[DFT-r2SCAN] rhombohedral Sr3In(BO3)3 (#148), temperature: 300 K: 3rd-order/2nd-order force ratio in percent for thermal displacements with classical statistics = 13, percentage of the inverse lifetime of heat-carrying phonons due to four-phonon collisions = 11, percentage contribution of tunneling to thermal conductivity = 24